{"formula": "reaction MoCp(CO)2* → Mo(CO)2* + (Cp)* on Mo(110) precovered with 11.4 O per nm²", "case": "slab area 1.75 × 10⁻¹⁴ cm² per cell", "xc": "optB88-vdW//rev-vdW-DF2", "remark": "the same calculation in rev-vdW-DF2 missed its lab check on clean surfaces' barriers; the layer has a lower arrangement that the search missed; the barrier may be far too high, as the path may not begin at the reactant's lowest pose; the surface itself rearranges; the layer rearranges into a higher form than its reference, and a lower one may exist; the saddle is mainly another motion than the bond's breaking", "forward barrier Ea,fwd, referenced to the adsorbed reactant [eV]": 2.80}
{"formula": "t-phase ZrO2 (P42/nmc) doped with 6.25% Y (cation-site basis) and 3.12% Cl (anion-site basis)", "case": "fully relaxed Zr30Y2O62Cl2 supercell, one special quasi-random structure", "xc": "r2SCAN+rVV10", "remark": "not checked against measurements; the tetragonal cell is distorted, and is tetragonal only on average", "ε∞ (mean)": 5.03}
{"formula": "rock-salt magnesium oxide", "case": "O-site N complexed with an O monovacancy, charge 0, spin 1/2, about C2v symmetry, nucleus: Mg with 1 N at 2.04 Å and 4 O at 2.04 to 2.13 Å, 3.14 Å from the atom with the most spin, mean of 2 alike", "xc": "PBEsol on HSE06 geometries", "e²qQ/h for ²⁵Mg [MHz]": -11.6, "spin density integrated over the atom's Voronoi cell [electrons]": 0.091}
{"formula": "zinc-blende gallium arsenide", "case": "As-site Se complexed with As-site Si, most favourable atomic arrangement for each defect charge", "xc": "HSE06", "lowest principal elastic dipole moment at charge 0 (positive sign: defect expands the lattice) [eV]": 0.8, "intermediate principal elastic dipole component, charge 0 (sign convention: positive = expansive) [eV]": 0.9, "largest principal value of the elastic dipole tensor in charge state 0 (positive for lattice expansion) [eV]": 1.3}
{"formula": "GaEt3 adsorbed on Si(111), with one Cl on each top Si atom", "case": "coverage 0.87 per nm², intact", "xc": "HSE06-D3//r2SCAN+rVV10", "remark": "not checked against measurements", "Ead (negative values indicate attraction to the surface) [eV]": -0.58}
{"formula": "amorphous indium gallium oxide with an atomic In:Ga ratio of 1:1", "case": "O atom (bonded to 1 In and 2 Ga; 3.38 Å from the defect) at interstitial H (charge +1; as a hydroxyl; nearest metals In at 2.5 Å, In at 2.6 Å, In at 2.7 Å, Ga at 2.8 Å and Ga at 2.8 Å)", "xc": "r2SCAN", "remark": "not checked against measurements; a learned potential made the glass; includes a lasting rearrangement of the glass; without the cell's charged background, about 0.2 eV higher per unit of positive charge; with the core hole its sign may differ", "initial-state chemical shift of the O 1s binding energy from its mean in the defect-free film [eV]": 0.30, "initial-state chemical shift of the O 1s XPS binding energy from the same atom's defect-free value [eV]": -0.07}
{"formula": "an O vacancy near the interface of Hf0.5Zr0.5O2/SiO2 on Si(001)", "case": "2.7 Å into the amorphous SiO2 from interface 2, the first interface of SiO2 with Hf0.5Zr0.5O2, at a site bonded to 2 Si", "xc": "HSE06", "remark": "one site in one model; not converged with the cell's size; this method missed its lab check", "E(+2/0) − EV, with EV of Si [eV]": 0.02, "trap depth below the Si conduction band, +2/0 transition [eV]": 1.10, "(+2/0) charge transition level above the VBM of amorphous SiO2 [eV]": 3.71, "conduction band minimum of amorphous SiO2 minus the (+2/0) charge transition level [eV]": 3.76, "(+2/0) charge transition level above the VBM of amorphous Hf0.5Zr0.5O2 [eV]": 3.13, "conduction band minimum of amorphous Hf0.5Zr0.5O2 minus the (+2/0) charge transition level [eV]": 2.18}
{"formula": "MoOCl4* + SiI3* → MoOCl3* + SiClI3* on Si-terminated h-MoSi2(10-11)", "xc": "harmonic transition-state theory on r2SCAN+rVV10//rev-vdW-DF2", "remark": "the same calculation in rev-vdW-DF2 missed its lab check on barriers; the surface itself rearranges; an adsorbate has partly split; the path may rise further; only an estimate, as no saddle converged; further bonds break past the saddle", "common logarithm of the rate constant of the forward reaction in s⁻¹ per site, at 200 °C and unit coverages": -10.2, "common logarithm of the rate constant of the forward reaction in s⁻¹ per site, at 300 °C and unit coverages": -6.2, "common logarithm of the rate constant of the forward reaction in s⁻¹ per site, at 400 °C and unit coverages": -3.4}
{"formula": "pristine rutile SnO2(110) after adsorption of 3.1 HF/nm²", "case": "periodic surface cell, 1.29 nm² in area", "xc": "r2SCAN+rVV10", "remark": "sensitive to the slab's thickness", "q_H from Bader charge analysis, averaged over added H with 1 O in the first coordination shell [e]": 0.65, "average H-O distance for added H with 1 bonded O neighbors [angstrom]": 0.985}
{"formula": "Ta2C (tantalum hemicarbide)", "sg": "P-3m1, trigonal", "case": "Cl interstitial, host C forced off its site and replaced there by Cl, exposed to 1 bar HCl + 1 bar H2, compound formation suppressed", "xc": "r2SCAN+rVV10 on rescaled r2SCAN geometries", "remark": "not checked against measurements; the lowest interstitial has a host atom off its site, which may take a high barrier to reach; in the undisturbed crystal it would dissolve less, bind to vacancies more strongly and perhaps move faster", "log₁₀ ceq (dissolved Cl atoms per host atom, T = 100 °C)": -78.7, "log₁₀ ceq (dissolved Cl atoms per host atom, T = 400 °C)": -45.8, "log₁₀ ceq (dissolved Cl atoms per host atom, T = 800 °C)": -30.4}
{"formula": "the reaction SiH3CH3* → CH3* + SiH3* on Si-terminated NbSi2(10-12) precovered with 7.8 CH3 per nm²", "case": "1.53 nm² cell", "xc": "RPBE//rev-vdW-DF2", "remark": "the surface itself rearranges; the barrier may be far too high, as the path may not begin at the reactant's lowest pose; the layer rearranges into a higher form than its reference, and a lower one may exist; may include a further rebuilding of the surface; only an estimate, as no saddle converged; the reactant is unbound in this method, so this means little", "forward barrier Ea,fwd, referenced to the adsorbed reactant [eV]": 2.39}
{"formula": "amorphous Al2O3 film on a β-Ga2O3(-201) substrate", "case": "O atom (bonded to 2 Al at 1.76 to 1.78 Å and 1 Ga at 2.22 Å; 4.6 Å from the defect's centre; 1.0 Å into the amorphous Al2O3 from the interface) at an O vacancy (charge 0; 0.8 Å into the β-Ga2O3 from the interface) in a stack", "xc": "HSE06 ΔSCF", "remark": "atoms' shifts narrowly missed their lab check; one small model of the interface; the glass has partly ordered", "ΔBE (O 1s, same atom, with defect minus without) [eV]": 0.01}
{"formula": "the aqueous cleavage of the Si-Ge bond of SiH2(GeH3)-GeH3 (a cluster model of SiGe) by NH2O⁻", "case": "3 further explicit waters, etchant at 1 mol/L, associative path", "xc": "r2SCAN-D4/SMD//B3LYP-D4", "remark": "this method missed its lab check; ωB97M-V's barriers for Ge and SiGe are far above those from measured etch rates", "largest free energy barrier at 25 °C measured from the reactants or any preceding minimum [kJ/mol]": 34.8, "common logarithm of the transition-state theory (TST) rate per bond per second in 1 molar etchant at 25 °C": 6.7}
{"formula": "a-InGaZnO (In:Ga:Zn = 1:4:1)", "case": "Ga atom (bonded to 4 O; 3.54 Å from the defect) at an O vacancy with one H 2.6 Å away (charge -1; as H on metal; the missing O was bonded to 1 In and 2 Ga; the metals nearest to the vacant site are Ga at 1.4 Å, In at 1.9 Å, Ga at 2.1 Å, Zn at 3.1 Å and Ga at 3.4 Å)", "xc": "LAK on r2SCAN geometries", "remark": "such values missed their lab check; a learned potential made the glass; metals trap two of the electrons, and in HSE06 such forms are almost never as stable as charge +1", "⁷¹Ga quadrupolar coupling constant C_Q [MHz]": -18.4}
{"formula": "gaseous TiCl3I", "case": "name: trichloroiodotitanium", "xc": "binary-encounter-Bethe (BEB) theory on G0W0 levels//ωB97X-D3(BJ)", "remark": "not checked against measurements", "100 eV total electron ionisation (EI) cross-section [Å²]": 17.6, "200 eV total electron ionisation (EI) cross-section [Å²]": 13.5, "500 eV total electron ionisation (EI) cross-section [Å²]": 7.69, "1000 eV total electron ionisation (EI) cross-section [Å²]": 4.61}
{"formula": "amorphous gallium zinc oxide with an atomic Ga:Zn ratio of 1:1", "case": "O atom (bonded to 1 Ga and 3 Zn; 3.88 Å from the defect) at interstitial H (charge -1; as H on metal; nearest metals Zn at 1.7 Å, Zn at 1.7 Å, Ga at 2.6 Å, Ga at 3.0 Å and Zn at 3.4 Å)", "xc": "r2SCAN", "remark": "such values missed their lab check; a learned potential made the glass; the structure isn't a minimum in HSE06; usually not the lowest form at this charge", "¹⁷O QCC (C_Q) [MHz]": -3.51, "EFG asymmetry parameter η": 0.41}
{"formula": "TiSi2 (titanium disilicide)", "sg": "Cmcm, orthorhombic", "case": "Si-site Bi, most favorable crystallographically distinct site, rich conditions limited only by the pure elements or spontaneous vacancies, no other intermetallics or compounds included", "xc": "RPBE on r2SCAN geometries", "remark": "not checked against measurements", "solution energy of Bi under Ti-rich conditions, relative to bulk Bi [eV]": 2.24, "solution energy of Bi under Si-rich conditions, relative to bulk Bi [eV]": 2.93}
{"formula": "the aqueous conversion of [ScBr(H2O)5]²⁺ (octahedral, singlet) to [ScBr(H2O)7]²⁺ (square antiprismatic, singlet)", "case": "balanced by liquid water", "xc": "ωB97M-V/SMD//B3LYP-D4 with no outer waters", "remark": "not checked against measurements", "change in standard Gibbs free energy at 25 °C [kJ/mol]": 13.1}
{"formula": "polar orthorhombic (Pca21) ZrO2 with Er on 6.25% of the cation sites and compensating vacancies on 1.56% of the O sites", "case": "(001) film at 0% biaxial strain, one quasi-random Zr30Er2O63 cell, lowest unconstrained path found for polarization reversal in 32 formula units", "xc": "LDA", "remark": "not checked against measurements", "ΔEsw (switching barrier) [meV per formula unit]": 23.6}
{"formula": "SiC", "sg": "F-43m", "case": "in tension along [210], other stresses relaxed", "xc": "r2SCAN", "remark": "not checked against measurements", "critical engineering strain εc at peak tensile stress [%]": 27.5}
{"formula": "amorphous Si2N2O with 1.7 NH2, 3.4 OH and 3.4 NH per nm²", "case": "surface N atom (bonded to H and 3 Si; donating an H bond to O; 2.1 Å below the adsorbate-free surface's top heavy atom) beside intact adsorbed AlCl3, coverage 0.85 per nm²", "xc": "r2SCAN ΔSCF on r2SCAN+rVV10 geometries", "remark": "its lab check passed, but had no case like this; one small patch, and a learned potential made the glass; the surface is metastable, as it has a lower form; a bond of the surface opens", "N 1s BE (vs. E_vac of the adsorbate-free surface, one-point calibration to experiment) [eV]": 403.93, "XPS chemical shift of N 1s from the substrate component [eV]": 1.73, "initial-state N 1s chemical shift referenced to the substrate signal [eV]": 1.56, "relaxation contribution to the N 1s chemical shift with respect to the substrate peak [eV]": 0.17}
{"formula": "bare Rh(111)", "case": "F atom (bonded to C; F-C 1.38 Å; one of 2 alike) of intact adsorbed hexafluorobutadiene, coverage 1.01 per nm²", "xc": "RPBE ΔSCF on r2SCAN+rVV10 geometries", "remark": "not checked against measurements", "ΔEB(F 1s) + Φ(adsorbate-free surface), relative to gaseous C4F6 F bonded to C at 1.35 Å [eV]": -3.87}
{"formula": "amorphous In-Ga-Zn oxide (In:Ga:Zn = 5:1:3)", "case": "In atom (bonded to 5 O; to 6 O without the defect; 2.87 Å from the defect) at interstitial H (charge +1; as a hydroxyl; nearest metals Ga at 2.3 Å, In at 2.5 Å, Ga at 2.8 Å, In at 2.9 Å and Zn at 3.0 Å)", "xc": "HSE06 on r2SCAN geometries", "remark": "such values missed their lab check, which had only other elements; a learned potential made the glass; includes a lasting rearrangement of the glass", "QCC C_Q for In-115 [MHz]": 254}
{"formula": "a free-standing (001) film of 6 cation layers cut from polar orthorhombic (Pca21) ZrO2", "case": "polar axis c, 1×2 cell, with 2 × (OH⁻ added on the positive face and H⁺ added on the negative face), doped with 1 Zn for Zr and 1 O vacancy per 53 Å² cell, dopants in the outermost cation layer at the polarization's positive face", "xc": "r2SCAN+rVV10", "remark": "not checked against measurements; the doped film is only metastable", "energy of solution with wurtzite ZnO as reactant and monoclinic ZrO2 as product [eV per Zn]": 0.483}